Computed values

We ran ωB97X-D3(BJ) on gaseous SnF4(thf)⁻ (doublet, in loosely held pieces, anion of: tetrafluoro(tetrahydrofuran)tin) and found that its closest Sn-F distance is 1.953 Å and its d(Sn–O) is 5.321 Å. We ran ωB97X-D3(BJ) on gaseous SnF4(NCMe)⁻ (doublet, in loosely held pieces, anion of: (acetonitrile)tetrafluorotin) and found that its closest Sn-F distance is 1.955 Å and its d(Sn–N) is 6.357 Å. When gaseous SnF4(NH3)⁺ (doublet, in loosely held pieces, cation of: amminetetrafluorotin) is calculated with ωB97X-D3(BJ), the closest Sn-F distance is 1.864 Å and the d(Sn–N) is 4.554 Å. We ran ωB97X-D3(BJ) on gaseous SnF4(OH2) (name: aquatetrafluorotin) and found that its center-to-ligand d$_{min}$(Sn–F) is 1.893 Å, its max. central atom-ligand distance d(Sn-F) is 1.904 Å, its d(Sn–O) is 2.283 Å, its smallest angle subtended at tin by two bonded fluorine atoms is 99 deg, its maximum F-Sn-F angle is 118 deg and its smallest F–Sn–O valence angle is 78 deg. When gaseous SnF4(NH3) (name: amminetetrafluorotin) is calculated with ωB97X-D3(BJ), the center-to-ligand d$_{min}$(Sn–F) is 1.896 Å, the max. central atom-ligand distance d(Sn-F) is 1.911 Å, the d(Sn–N) is 2.257 Å, the smallest angle subtended at tin by two bonded fluorine atoms is 98 deg, the maximum F-Sn-F angle is 118 deg and the smallest F–Sn–N valence angle is 82 deg.